Computed values

We ran TM on lithium hexafluorogermanate in #162 and found that its computed smallest direct gap is 6.253 eV.
When UCdNAs in #166 is calculated with PET-OMat-S (machine-learned potential), the lowest optical phonon at the zone centre (negative if imaginary) is 35.94 cm⁻¹.
When Mg2CdZn3S6 in #156 is calculated with PBEsol, the static dielectric constant is 8.4.
We ran HSE06+BSE on SrPbSn2O6 in #44 and found that its refractive index at 589 nm with excitons is 2.340.
We ran HISS+SOC on SnSi3 in P3m1 (on the lattice of GeSi3) and found that its computed band gap is 0.00 eV.
We ran MACE-MPA-0 (machine-learned potential) on MgZnGa in #107 and found that its lowest optical phonon at the zone centre (negative if imaginary) is 105.5 cm⁻¹.
We ran SevenNet-l3i5 (machine-learned potential) on LaPd2Al in P63/mmc and found that its volume is 20.9 Å³ per atom.
We ran r2SCAN on SrAg5 in #191 (+3% (11-20) biaxial strain, out-of-plane dimension fixed) (remark: without LO-TO splitting) and found that its highest zone-center phonon is 164 cm⁻¹.
When Mo2BC in Amm2 is calculated with r2SCAN+rVV10, the density of states within about 0.2 eV of the Fermi level is 0.465 states/eV per atom and the mean Fermi velocity is 6.226 10⁵ m/s.
We ran r2SCAN on ScAgCuIn in #216 ((001) in-plane biaxial strain of -1%) and found that its density is 7.812 g/cm³, its mean distance to the nearest neighbour is 2.839 Å, its shortest distance from Sc to its first shell of neighbours is 2.839 Å, its longest distance from Sc to its first shell of neighbours is 2.839 Å and its strain normal to the (001) plane is 1.499 %.
We ran HSE06 on SrRuZnH6 in R3m and found that its computed band gap is 3.55 eV.
We ran r2SCAN on Ca4AuCu in #97 ((001) in-plane biaxial strain of -2%) and found that its computed band gap is 0.00 eV.
When CsZnInBr2Cl4 in #5 is calculated with PET-OMAD-S (machine-learned potential), the shear modulus (Hill average) is 5.34 GPa, the Young's modulus (Hill average) is 14.48 GPa, the highest zone-centre vibration of the computed cell is 266.4 cm⁻¹, the energy of mixing from CsZnInCl6 and CsZnInBr6 in the P312 structure is -0.647 meV/atom, the Poisson's ratio (Hill average) is 0.356 and the longitudinal speed of sound in a polycrystal is 2.611 km/s.
We ran PET-MAD-S 1.6 (machine-learned potential) on Nb4AuAlC2 in P-6m2 and found that its bulk modulus is 180 GPa.
We ran r2SCAN on zinc silicon nitride in #166 and found that its lattice constant a is 2.819 Å, its lattice constant c is 14.88 Å, its density is 5.911 g/cm³ and its mean distance to the nearest neighbour is 1.984 Å.
When Cd5SSe3Te in R3m (-1.2% uniaxial strain along [11-20]) is calculated with Stillinger-Weber (force field), the energy relative to the unstrained cell is 0.949 meV/atom and the uniaxial stress, positive in tension is -0.896 GPa.
When Fr2PdH6 in #225 (at 1 GPa) is calculated with r2SCAN, the computed band gap is 3.68 eV.
When LaSc3O6 in #148 (cell parameters taken from YSc3O6) is calculated with HSE06, the computed band gap is 5.79 eV.
We ran LDA on ordered Ba0.25Sr0.75C2 in #5 (remark: doubtful: the cell isn't fully relaxed) and found that its electron effective mass is 0.49 electron masses.
We ran LC-ωPBE on Cd3SnS3Te in R3m and found that its computed band gap is 6.34 eV.
When HfTaSi in #46 is calculated with BEEF-vdW, the formation energy is -0.64 eV per atom.
When Ti3MoCu2 in #164 is calculated with PBEsol, the lowest optical phonon at the zone centre (negative if imaginary) is 90.79 cm⁻¹, the resistivity from phonons at 300 K (in the basal plane) is 39.75 μΩ cm, the resistivity from phonons at 300 K (along c) is 41.10 μΩ cm, the electron-phonon coupling constant λ is 0.501 and the electrons' mean free path at 300 K is 2.597 nm.
When ordered Mg0.6Cd0.4Se in #119 (cell parameters taken from Mg3Hg2Se5) is calculated with PET-MAD-S 1.6 (machine-learned potential), the lowest optical phonon at the zone centre (negative if imaginary) is 41.13 cm⁻¹.
When ZnSiSb2 in #122 is calculated with SevenNet-0+D3(BJ) (machine-learned potential), the shear modulus (Hill average) is 8.44 GPa, the Young's modulus (Hill average) is 24.16 GPa, the elastic constant C11 is 76.07 GPa, the elastic constant C12 is 64.23 GPa, the elastic constant C13 is 54.27 GPa and the elastic constant C33 is 55.65 GPa.